Calculated properties

| compound | functional | result |
|---|---|---|
| atomic oxygen on the Ir(111) surface following a 300 L O2 exposure at 250 K | PET-MAD (a learned potential) | adsorption energy E_ads of the final O adatoms -2.13 eV; average O adsorption energy -2.43 eV |
| P-on-Si defect in atomic layer 5 (site 1, next to 4 Si atoms) of the Si/amorphous Ti0.33Si0.67 junction, sample 1 | a tunnelling model on r2SCAN (VASP, relaxed, k points: 4) | log₁₀[ρ_c/(Ω cm²)] -9.54 |
| Sn for Ge in plane 3 (site 4, with 4 Si as neighbours) at a contact of amorphous Ni0.50(Si,Ge)0.50 on Si0.5Ge0.5, sample 2 | a tunnelling model on HSE06 + spin-orbit coupling | log₁₀[ρ_c/(Ω cm²)] -8.65 |
| Σ3(112) boundary in copper containing an interstitial oxygen impurity at site 1 | DFT (r2SCAN) | average segregation energy per defect -0.861 eV; GB energy -0.203 J/m2; grain boundary excess volume 0.530 angstrom; specific resistance γ_R 1.153 fΩ m² |
| a Σ13(510) grain boundary in Mo | r2SCAN (our DFT code, on a learned potential's structure, transmission mesh ang: 180) | specific resistance γ_R 0.5673 fΩ m² |
| Ru (10-13) GB whose interstitial sites 1 and 3 are occupied by O and C solutes respectively | PET-MAD (a learned potential) | average segregation energy per defect -0.679 eV; GB energy -0.354 J/m2; grain boundary excess volume 0.648 angstrom |
| B_Ge at the a-Ti0.33(Si,Ge)0.67/Si0.5Ge0.5 contact (plane 4, site 3, 3 Ge + 1 Si neighbours, sample 2) | DFT (r2SCAN) | excess volume introduced by the dopant -13.4 Å^3; residual energy after dopant removal -0.00040 eV; unrecovered volume change after removing the dopant (magnitude) 0.13 Å^3 |
| O/Al(1 ML)/Ag/Al(111) system | r2SCAN (VASP, four layers) | adsorption energy of oxygen at a coverage of 1/4 ML -4.62 eV; incremental adsorption energy of O from 1/4 to 1/2 ML coverage -4.98 eV; differential O adsorption energy from 1/2 to 1 ML -5.59 eV; work function change at 1/4 ML -0.04 eV |
| silicon migration across the N–O–Si⁴⁺ bridge (no. 1, nitrogen in place of Si³⁺, Si–O–Si = 125°) in model A of the (110) silicon/SiO2 interface strained by -0.1% | PET-MAD (a learned potential) | energy change ΔE of the diffusion jump 3.89 eV; hopping barrier 4.00 eV |
| pathway for GaH insertion into the H3Ge-OH bond | OrbMol (a learned potential, on PBE0 structures) | well depth of the reactant complex 27.76 kJ mol⁻¹; barrier to insertion 28.64 kJ mol⁻¹; energy of reaction -127.33 kJ mol⁻¹ |
| oxygen on Pd(111) at -4.5% strain | HSE06 (VASP, free layers: 2, layers: 4) | adsorption energy of oxygen at a coverage of 1/4 ML -0.567 eV; work function change at 1/4 ML 0.67 eV |
| oxygen adsorbed on a single atomic layer of beryllium over osmium on palladium (111) subjected to -1% strain | PET-MAD (a learned potential) | adsorption energy of oxygen at a coverage of 1/4 ML -6.72 eV; incremental adsorption energy of O from 1/4 to 1/2 ML coverage -6.27 eV; differential O adsorption energy from 1/2 to 1 ML -5.48 eV; ω_⊥ of adsorbed O at θ = 1/4 ML 548 cm^-1 |
| Ga for Ge in plane 1 (site 1, with 1 Ti, 2 Ge and 2 Si as neighbours) at a contact of amorphous Ti0.33(Si,Ge)0.67 on Si0.5Ge0.5, sample 4 | PET-MAD (a learned potential, unrelaxed) | dopant segregation energy referenced to the bulk -0.325 eV |
| a Σ5(310) grain boundary in Cu with its tight atom taken out, in a 2-fold cell | PET-MAD (a learned potential) | average segregation energy per defect -0.418 eV; GB energy 1.25 J/m2; grain boundary excess volume 0.399 angstrom |
| a Σ13(320) grain boundary in Mo, second form, with S for its roomy atom and S for its tight atom | r2SCAN (our DFT code, on a learned potential's structure) | specific resistance γ_R 1.317 fΩ m² |
| O hopping along Si⁰-Si²⁺-O at a Si(001)/SiO2 interface, model B (entry 72: Si-Si 2.32 Å, Si-O-Si 174°) | PET-MAD (a learned potential) | energy change ΔE of the diffusion jump 5.28 eV; hopping barrier 5.28 eV |